Relaxed structures from a DFT study of B on N's site next to Mg on B's site in BN (P63/mmc); at the measured lattice

They can include metastable forms, forms that only their symmetry keeps from distorting, and reference structures, such as a clean host or a free molecule. Many lattices were held, and may come from another functional. Learned potentials proposed many of the starting structures, and made any amorphous part.

A supercell with the defect (84 B, 1 Mg and 83 N atoms, charge +2, net moment 1 μB), relaxed in HSE06:
168
Lattice="-8.764 6.5056 -6.661 -8.764 6.5056 6.661 8.764 6.5056 -6.661" pbc="T T T"
N -0.106 11.633 -11.694
N -1.276 13.815 -11.674
B -1.367 12.399 -11.641
Mg -2.494 10.468 -10.565
N -2.505 10.088 -8.453
B -3.782 9.343 -8.33
B -1.229 9.342 -8.33
B -6.272 9.353 -8.33
B 1.262 9.353 -8.333
B 3.758 9.357 -8.334
N -5.011 10.08 -8.328
N 0 10.08 -8.331
N 2.504 10.079 -8.341
B -5.017 11.53 -8.297
B 0.006 11.53 -8.299
B -2.506 11.56 -8.251
N -6.26 12.249 -8.324
N -3.758 12.252 -8.264
N -1.253 12.252 -8.267
B -6.257 13.696 -8.325
B -3.758 13.71 -8.283
B -1.253 13.709 -8.284
N -5.008 14.421 -8.314
N -2.505 14.422 -8.294
B -5.008 15.868 -8.327
N -6.264 16.587 -8.333
N -10.037 15.967 -5.397
B -10.011 14.499 -5.223
B -8.78 16.698 -5.202
N -8.767 13.806 -5.082
B -7.515 14.531 -5.066
N -7.537 15.983 -5.087
N -6.301 5.133 -5
N -3.765 5.132 -4.986
N -1.237 5.132 -4.986
N 1.299 5.133 -4.999
N 3.868 5.128 -5.031
B -5.027 5.85 -4.986
B -2.501 5.849 -4.982
B -7.563 5.852 -4.997
B 0.025 5.85 -4.986
B 2.561 5.852 -4.996
B 5.129 5.893 -4.979
N -7.533 7.292 -4.981
N -5.017 7.295 -4.975
N -2.501 7.296 -4.973
N 0.015 7.295 -4.976
N 2.531 7.292 -4.982
N 5.038 7.31 -5.013
B -8.77 8.025 -5.002
B -6.268 8.016 -4.975
B -3.758 8.015 -4.969
B -1.244 8.015 -4.97
B 1.266 8.015 -4.976
B 3.768 8.025 -5.003
B 6.263 8.066 -5.005
N -8.766 9.467 -4.998
N -6.263 9.462 -4.973
N -3.755 9.465 -4.961
N -1.247 9.465 -4.963
N 1.261 9.462 -4.975
N 3.764 9.466 -4.999
B -10.009 10.199 -5.008
B -7.512 10.189 -4.986
B -5.01 10.188 -4.964
B -2.501 10.189 -4.959
B 0.008 10.188 -4.966
B 2.509 10.189 -4.987
N -10.012 11.639 -5.031
N -7.512 11.636 -4.993
N -5.009 11.636 -4.964
N -2.501 11.636 -4.957
N 0.007 11.636 -4.966
B -8.76 12.355 -5.03
B -6.261 12.361 -4.986
B -3.756 12.362 -4.961
B -1.246 12.362 -4.961
N -6.267 13.81 -5.007
N -3.757 13.808 -4.969
N -1.245 13.808 -4.969
B -5.011 14.532 -4.988
B -2.501 14.531 -4.97
N -5.02 15.979 -4.992
B -6.274 16.701 -5.018
B -2.505 2.853 -1.663
B -0.005 2.851 -1.672
N -3.757 3.575 -1.679
N -1.254 3.575 -1.678
N 1.249 3.573 -1.678
B -6.261 5.018 -1.683
B -3.759 5.018 -1.69
B -1.252 5.017 -1.69
B 1.251 5.018 -1.681
N -7.515 5.743 -1.664
N -5.011 5.742 -1.693
N -2.505 5.744 -1.684
N 0 5.742 -1.693
B -7.517 7.19 -1.664
B -5.019 7.181 -1.674
B 0.009 7.181 -1.675
N -8.766 7.915 -1.653
N -6.263 7.911 -1.671
N 1.253 7.911 -1.673
B -11.269 9.366 -1.655
B -8.766 9.362 -1.665
B -6.268 9.353 -1.655
B 1.258 9.353 -1.657
N -12.522 10.084 -1.667
N -10.017 10.084 -1.667
N -7.511 10.081 -1.67
B -15.028 11.526 -1.664
B -12.523 11.528 -1.673
B -10.015 11.528 -1.673
B -7.51 11.525 -1.663
N -13.777 12.25 -1.673
N -8.761 12.249 -1.672
N -11.269 12.252 -1.677
B -13.783 13.69 -1.669
B -11.27 13.689 -1.673
B -8.756 13.689 -1.669
B -6.255 13.693 -1.653
N -15.03 14.416 -1.669
N -12.524 14.418 -1.675
N -10.015 14.418 -1.675
N -7.509 14.416 -1.67
B -2.505 7.177 -1.638
N -3.759 7.909 -1.615
N -1.252 7.909 -1.617
N -5.004 10.076 -1.581
N -0.006 10.076 -1.585
B -5.01 11.528 -1.572
B 0 11.528 -1.574
N -6.254 12.246 -1.636
B -3.755 13.699 -1.597
B -1.255 13.699 -1.598
N -5.005 14.415 -1.649
N -2.505 14.417 -1.615
B -3.795 9.326 -1.479
B -1.215 9.326 -1.481
N -3.753 12.244 -1.505
N -1.257 12.244 -1.506
B -2.505 11.561 -1.35
N -2.505 10.047 -1.094
B -2.502 9.985 0.528
N -3.729 9.462 1.268
B -3.756 7.994 1.44
N -2.501 7.287 1.475
B -4.986 10.192 1.463
N -3.755 5.134 1.63
B -5.006 5.85 1.632
B -2.501 5.841 1.586
N -4.999 7.3 1.581
B -6.251 8.025 1.598
N -6.229 9.478 1.578
B -7.492 10.195 1.645
N -2.501 2.984 1.656
B -3.757 3.693 1.653
N -6.254 5.13 1.667
B -7.505 5.856 1.674
N -7.5 7.305 1.654
B -8.755 8.027 1.673
N -11.265 9.472 1.682
N -8.746 9.474 1.67
B -12.523 10.192 1.677
B -10.007 10.192 1.677
N -7.52 5.74 5.023
B -7.519 7.188 5.008
N -8.769 7.909 5.013
